| crystal | space group | case | theory | remark | CBM effective mass [m0] |
|---|---|---|---|---|---|
| In2Al3P3S3 | Pmm2 | - | TASK | - | 0.49 |
| monoclinic ordered SnS₀.₄Se₁.₆ | C2/m, no. 12 | 2D form, number of layers: 2 | r2SCAN+D3(BJ) | doubtful | 0.33 |
| trigonal PbMn₂Cl₆ (lead manganese chloride) | P3̄1m, no. 162 | - | SOGGA | - | 1.37 |
| Sr2Na4Se3S | Cm | - | DFT (r2SCAN) | - | 0.26 |
| rhombohedral ordered Mg₀.₅Zn₁.₅GeO₄ | R3̄m, no. 166 | - | DFT (PBEsol) | - | 0.25 |
| Ag2AlF5 | Immm | - | DFT (r2SCAN) | - | 0.57 |
| trigonal PtBaTeO₆ | P312, no. 149 | - | r2SCAN+rVV10 | - | 1.46 |
| tetragonal Al₂BP₂As | I4̄m2, no. 119 | - | PBEsol+D3 | - | 0.32 |
| Be2SnSiSb4 | I-4 | - | hybrid DFT (HSE06) | - | 0.25 |
| monoclinic SnCdAt₄ | P2₁/m, no. 11 | - | v2-sregTM | - | 0.27 |
| orthorhombic K₃F₂Br | Immm, no. 71 | - | DFT (r2SCAN) | - | 0.48 |
| CaCdOS | Pmm2 | - | DFT (r2SCAN) | - | 0.17 |
| monoclinic Bi₅SbS₃Te₆ | Cm, no. 8 | 2D form, layer number N = 1 | r2SCAN+D3(BJ)+SOC | - | 0.36 |
| NaAgTeI6 | R3 | - | r2SCAN+rVV10 | - | 2.55 |
| monoclinic ordered GeS₀.₄Se₀.₄Te₀.₂ | Cm, no. 8 | - | HISS+SOC | - | 0.15 |
| monoclinic ordered InTa₀.₇₅Nb₀.₂₅O₄ | C2, no. 5 | - | DFT (r2SCAN) | doubtful | 5.12 |